DFT results

* In3Ni2 [P-3m1]: DFT (r2SCAN) root-mean-square Fermi velocity 7.57 10⁵ m/s, plasma frequency along a 5.54 eV, plasma frequency along b 5.54 eV, plasma frequency along c 4.28 eV
* Ruddlesden–Popper Ti2Sr3O7: DFT (r2SCAN) bulk modulus 154 GPa
* In2Mg2Se5 [P-3m1]: r2SCAN+rVV10 bulk modulus 38 GPa
* YVO3 [Pnma]: r2SCAN+U formation energy -3.29 eV per atom
* Al5Sc3O12 [Ia-3d], temperature: 300, grain: 20, mass of: Sc, mass: 138.9: Boltzmann equation in r2SCAN, with Sc's mass set to 138.9 mean width of the phonons, as a share of their frequency, at 300 K by the Boltzmann equation in r2SCAN, with one element's mass changed 2.57 %
* GaSiO3 [P-31m], wavelength: 248: HSE06 with independent particles, at long wavelengths long-wave refractive index by independent particles on HSE06's bands 1.75, long-wave birefringence by independent particles on HSE06's bands 0.003
* Ba6RhPt2 [Pnnm]: r2SCAN with the coupling to phonons Sommerfeld coefficient γ in r2SCAN 14.91 mJ/(mol K²)
* Hf3GeN [Cmcm]: HSE06, intrinsic part, bands filled at 300 K spin Hall conductivity in HSE06 -609 ħ/e S/cm, spin Hall conductivity in HSE06 with the spin along its own flow 116 ħ/e S/cm